DFT results

bare RuAl(110) surface, C atom (bonded to 3 H and N; one of 3 alike) of intact adsorbed NMe3, coverage 1.00 per nm² / r2SCAN ΔSCF on r2SCAN+rVV10 geometries (remark: not checked against measurements) / core-level C 1s binding-energy shift (relative to C bonded to 3 H and N in gaseous NMe3, after adding the adsorbate-free surface's work function): -0.78 eV / initial-state part of the C 1s shift (relative to C bonded to 3 H and N in gaseous NMe3, after adding the adsorbate-free surface's work function): 1.41 eV / final-state (screening) part of the C 1s shift (relative to C bonded to 3 H and N in gaseous NMe3, after adding the adsorbate-free surface's work function): -2.19 eV